Computed values

With r2SCAN+SOC, we obtain for Al3Pd2Y [P6/mmm] (same cell size and shape as YCu2Al3) a density of states within about 0.2 eV of the Fermi level of 0.381 states/eV per atom.
With vdW-DF3-opt1, we obtain for InGa2PBi2 [I-4m2] a density of states within about 0.2 eV of the Fermi level of 0.161 states/eV per atom.